Simulation summary

[DFT-PBEsol] Ca3Nb2O8 (space group C2/m): static dielectric constant κ = 18; vs experiment: Ca3Nb2O8 (phase not stated): static permittivity = 41 (ceramic, at 8.6 GHz)
[DFT-PBEsol] NaGeO6I (space group P312): static dielectric constant κ = 8